Computed values

compound & space group & system & theory & CBM depth below vacuum [eV] \\
\hline
Cu$_2$CaSrAs$_2$ & #164 & (10-11) surface, outermost layer a half layer of Ca, subsurface Cu, from the bulk band edges & r²SCAN & 2.16 \\
Zn4O3S & I-42m & (102) surface, ending in Zn over Zn2O3S, from the bulk band edges & HSE06 & 4.55 \\